DFT results

Within r2SCAN, La₅Ag₄Au (P4/mmm) is found to have a DOS(E_F) (with SOC) of 0.76 per eV per atom.
Within r2SCAN+U, AcMn2PaO8 (I-4) is found to have an electron effective mass of 11.00 m_0.
Within r2SCAN+rVV10, ZrF (R-3m) is found to have an absorptive part of the interband relative permittivity at 3 eV of 11 and an absorptive part of the interband relative permittivity at 5 eV of 5.7.
Y₂ScZr (P4mm) was studied in r2SCAN, where its largest sphere-integrated spin magnetic moment equals 0.45 Bohr magnetons.